Simulation summary

amorphous SiCN:H dielectric whose H atomic fraction is 39% (represented by Si36N22C28H54), reaction Si-CH3 + HF → Si-F + CH4 of one molecule with one Si-CH3 bond, one site picked for a low-lying product, d(Si–C) = 1.85 Å, attacked Si bound to 2 N + 2 C, leaving C to 3 H + 1 Si, ∠Si–C–X = 108°, 110°, 114° / r²SCAN on r²SCAN+rVV10 geometries (remark: not checked against measurements; the glass is a bond-switching model) / pre-reactive complex energy relative to the separated reactants (free molecule and empty glass): 0.02 eV
CaMgSi2O6 in non-crystalline form, reaction Si-O + H2O → Si-OH + H-O of one molecule with one Si-O bond, for a representative 1.59 Å bond between the Si under attack (bound to 4 O) and the leaving-group O (bound to 1 Si and 2 Ca, at 129° and 130° to the bond) / PBE0-D3(BJ) on r²SCAN+rVV10 geometries (remark: not checked against measurements; a learned potential made the glass; other bonds change too; the search is unsure in glasses with a metal) / pre-reactive complex energy relative to the separated reactants (free molecule and empty glass): -0.91 eV
hydrogenated amorphous SiC with 42 atomic percent hydrogen (simulated as Si40C44H60), reaction Si-CH3 + H2O → Si-OH + CH4 of one molecule with one Si-CH3 bond, at a representative 1.89 Å Si–C bond, with the attacked Si coordinated by 4 C, and the leaving C by 3 H and 1 Si at 104°, 109° and 122° to that bond / r²SCAN on r²SCAN+rVV10 geometries (remark: not checked against measurements; the glass is a bond-switching model) / pre-reactive complex energy relative to the separated reactants (free molecule and empty glass): -0.24 eV
carbon-doped oxide (SiCOH) with two CH3 for every three Si (amorphous Si27C18O45H54 model), reaction Si-CH3 + H2 → Si-H + CH4 of one molecule with one Si-CH3 bond, a single typical 1.83 Å bond between the attacked Si (bound to 3 O, 1 C) and the leaving C (bound to 3 H, 1 Si, angles to the bond 109°, 110°, 113°) / PBE0-D3(BJ) on r²SCAN+rVV10 geometries (remark: not checked against measurements; the glass is a bond-switching model) / pre-reactive complex energy relative to the separated reactants (free molecule and empty glass): -0.13 eV
amorphous SiOCN with 11 at.% H (Si40O40N18C10H14 model), reaction Si-C + NH3 → Si-NH2 + H-C of one molecule with one Si-C bond, at one 1.89 Å bond picked for a low transition state, with the attacked Si bonded to 2 O, 1 N and 1 C, and the leaving C to 2 H and 2 Si at angles of 101°, 111° and 118° to the bond / PBE0-D3(BJ) on r²SCAN+rVV10 geometries (remark: not checked against measurements; the glass is a bond-switching model) / pre-reactive complex energy relative to the separated reactants (free molecule and empty glass): -0.19 eV
B- and P-doped silica glass with B:P:Si = 3:2:14 (simulated as Si28B6P4O75), reaction P=O + NH3 → P(NH2)-OH of one molecule with one P=O bond, representative site with d(P=O) = 1.45 Å, nearest-neighbour O at 1.45, 1.56, 1.57 and 1.58 Å from the attacked P, =O atom bound to 1 P / r²SCAN+rVV10 (remark: not checked against measurements; the glass is a bond-switching model) / pre-reactive complex energy relative to the separated reactants (free molecule and empty glass): -0.42 eV
As2Se3 in non-crystalline form, reaction As-Se + H2O → As-OH + H-Se of one molecule with one As-Se bond, for one representative 2.5 Å As–Se bond, attacked As coordinated by 3 Se, leaving Se by 2 As, As–Se–As angle 88° / r²SCAN+rVV10 (remark: not checked against measurements; a learned potential made the glass) / pre-reactive complex energy relative to the separated reactants (free molecule and empty glass): 0.05 eV
amorphous SiBCN with 8 at.% H (Si28B24N54C8H10 model), reaction B-N + H2O → B-OH + H-N of one molecule with one B-N bond, at one 1.44 Å bond picked for a low product, with the attacked B bonded to 2 N and 1 C, and the leaving N to 1 H and 2 B at angles of 104° and 114° to the bond / r²SCAN on r²SCAN+rVV10 geometries (remark: not checked against measurements; the glass is a bond-switching model; this glass's gap and easiest reactions may be those of defects) / pre-reactive complex energy relative to the separated reactants (free molecule and empty glass): 0.03 eV
amorphous SiCN:H dielectric whose H atomic fraction is 21% (represented by Si46N32C26H28), reaction Si-H + NH3 → Si-NH2 + H2 of one molecule with one Si-H bond, scission of one typical 1.49 Å bond, first shell of attacked Si: 1 H + 1 N + 2 C, of departing H: 1 Si / rev-vdW-DF2 on r²SCAN+rVV10 geometries (remark: not checked against measurements; the glass is a bond-switching model; other bonds change too; this glass's gap and easiest reactions may be those of defects) / pre-reactive complex energy relative to the separated reactants (free molecule and empty glass): 0.38 eV
amorphous SiO2 with one OH group to six Si (modelled as Si36O75H6), reaction Si-O + NH3 → Si-NH2 + H-O of one molecule with one Si-O bond, at one 1.61 Å bond picked as typical, with the attacked Si bonded to 4 O, and the leaving O to 2 Si at an angle of 134° to the bond / PBE0-D3(BJ) on r²SCAN+rVV10 geometries (remark: not checked against measurements; the glass is a bond-switching model) / pre-reactive complex energy relative to the separated reactants (free molecule and empty glass): -0.37 eV
Zr2Al2O7 in non-crystalline form, reaction Zr-O + H2O → Zr-OH + H-O of one molecule with one Zr-O bond, at a representative 2.28 Å Zr–O bond, with the attacked Zr coordinated by 8 O, and the leaving O by 2 Al and 2 Zr at 99°, 102° and 135° to that bond / r²SCAN on r²SCAN+rVV10 geometries (remark: not checked against measurements; a learned potential made the glass; other bonds change too; the search is unsure in glasses with a metal) / pre-reactive complex energy relative to the separated reactants (free molecule and empty glass): 2.09 eV
silicon-rich hydrogenated amorphous silicon nitride (SiN:H) with 13% H (modelled as Si52N56H16), reaction Si-N + H2O → Si-OH + H-N of one molecule with one Si-N bond, at one 1.75 Å bond picked for a low transition state, with the attacked Si bonded to 3 N and 1 Si, and the leaving N to 1 H and 2 Si at angles of 109° and 123° to the bond / PBE0-D3(BJ) on r²SCAN+rVV10 geometries (remark: not checked against measurements; the glass is a bond-switching model) / pre-reactive complex energy relative to the separated reactants (free molecule and empty glass): -0.51 eV
amorphous SiO2, reaction Si-O + HCl → Si-Cl + H-O of one molecule with one Si-O bond, at one 1.62 Å bond picked for a low transition state, with the attacked Si bonded to 4 O, and the leaving O to 2 Si at an angle of 128° to the bond / r²SCAN on r²SCAN+rVV10 geometries (remark: not checked against measurements; a learned potential made the glass) / pre-reactive complex energy relative to the separated reactants (free molecule and empty glass): -0.08 eV
OSG network (SiCOH) of composition Si30C10O55H30 with a third as many CH3 groups as silicon atoms, reaction Si-CH3 + H2 → Si-H + CH4 of one molecule with one Si-CH3 bond, one bond selected for low ETS, r = 1.84 Å, θ(Si–C–X) = 109°/110°/115°, nearest neighbors of attacked Si: 3 O and 1 C, of leaving C: 3 H and 1 Si / rev-vdW-DF2 on r²SCAN+rVV10 geometries (remark: not checked against measurements; the glass is a bond-switching model) / pre-reactive complex energy relative to the separated reactants (free molecule and empty glass): -0.09 eV
Al2O3 in non-crystalline form, reaction Al-O + NH3 → Al-NH2 + H-O of one molecule with one Al-O bond, single 1.83 Å bond picked for low TS energy, attacked Al 5-fold coordinated by O, leaving O 3-fold coordinated by Al with its other bonds at 118° and 148° to this one / r²SCAN+rVV10 (remark: not checked against measurements; a learned potential made the glass; other bonds change too; the search is unsure in glasses with a metal; includes a lasting rearrangement of the glass) / pre-reactive complex energy relative to the separated reactants (free molecule and empty glass): -0.46 eV
Si4O5N2 in non-crystalline form, reaction Si-O + HF → Si-F + H-O of one molecule with one Si-O bond, one bond chosen for a low TS, 1.64 Å long, coordination 3 O + 1 N at the attacked Si and 2 Si at the leaving O, angle at that O 94° / r²SCAN+rVV10 (remark: not checked against measurements; a learned potential made the glass) / pre-reactive complex energy relative to the separated reactants (free molecule and empty glass): -0.54 eV
amorphous Si2N2O, reaction Si-N + H2O → Si-OH + H-N of one molecule with one Si-N bond, at one 1.75 Å bond picked as typical, with the attacked Si bonded to 4 N, and the leaving N to 3 Si at angles of 109° and 121° to the bond / r²SCAN on r²SCAN+rVV10 geometries (remark: not checked against measurements; a learned potential made the glass) / pre-reactive complex energy relative to the separated reactants (free molecule and empty glass): -0.10 eV
TiO2 in non-crystalline form, reaction Ti-O + H2O → Ti-OH + H-O of one molecule with one Ti-O bond, single 1.88 Å bond picked for low TS energy, attacked Ti 5-fold coordinated by O, leaving O 3-fold coordinated by Ti with its other bonds at 101° and 127° to this one / rev-vdW-DF2 on r²SCAN+rVV10 geometries (remark: not checked against measurements; a learned potential made the glass; other bonds change too; the search is unsure in glasses with a metal) / pre-reactive complex energy relative to the separated reactants (free molecule and empty glass): -0.80 eV
organosilicate glass (SiCOH) with CH2 as a quarter of its bridges (modelled as Si32C16O48H32), reaction Si-O + HF → Si-F + H-O of one molecule with one Si-O bond, at one 1.62 Å bond picked as typical, with the attacked Si bonded to 4 O, and the leaving O to 2 Si at an angle of 144° to the bond / r²SCAN on r²SCAN+rVV10 geometries (remark: not checked against measurements; the glass is a bond-switching model) / pre-reactive complex energy relative to the separated reactants (free molecule and empty glass): -0.40 eV
methylated silica glass (SiCOH) with equal numbers of methyl groups and Si atoms (simulation cell Si22C22O33H66), reaction Si-O + HBr → Si-Br + H-O of one molecule with one Si-O bond, for one representative 1.63 Å Si–O bond, attacked Si coordinated by 3 O and 1 C, leaving O by 2 Si, Si–O–Si angle 133° / r²SCAN on r²SCAN+rVV10 geometries (remark: not checked against measurements; the glass is a bond-switching model) / pre-reactive complex energy relative to the separated reactants (free molecule and empty glass): 0.33 eV